Computed values

hydroxylated m-HfO2(-111) slab with 2.3 singly coordinated and 2.3 bridge-bonded OH groups per nm² of surface, surface Hf atom (bonded to 6 O, and to O of the adsorbate; 1.8 Å below the adsorbate-free surface's top heavy atom; one of 2 alike) beside the adsorbed product of the step O-H* + SiPh(OMe)3 → O-SiPh(OMe)2* + MeOH, adsorbate coverage of 0.76 per nm² by PBEsol ΔSCF on r2SCAN+rVV10 geometries (remark: its lab check passed, but had no case like this; the product may have lower forms; less sure for a transition metal in a compound) → Hf 4f7/2 chemical shift referenced to the substrate's own Hf 4f7/2 line 0.04 eV